Crystal & Case & Method & Remark & Result \\
\hline
O vacancy near the amorphous SiO$_2$/β-Ga$_2$O$_3$($\bar{2}$01) interface & 6.1 Å from interface 2 on the β-Ga$_2$O$_3$ side, 4-fold Ga-coordinated site & TASK & one site in one model; not converged with the cell's size; an unsure charge correction; the same calculation in HSE06 missed its lab check & transition level above valence band of β-Ga2O3 (+2/0) 2.53 eV \\
NH-decorated O vacancy near the interface of amorphous Al$_2$O$_3$ on a β-Ga$_2$O$_3$($\bar{2}$01) substrate & 1.1 Å into the a-Al$_2$O$_3$ from interface 1 & HSE06 & one site in one model; a metastable level; the glass itself may hold the carrier; the passivant doesn't stay bonded at the defect; includes a wider rearrangement of the stack; its depth differs with its charge; this method missed its lab check & transition level above valence band of β-Ga2O3 (+6/+5) 0.75 eV \\